According to ωB97X-D3(BJ), gaseous PFBr (name: bromofluorophosphorus) has a P–F distance of 1.594 angstrom, a P–Br distance of 2.188 angstrom and a bond angle ∠(Br–P–F) of 100 °.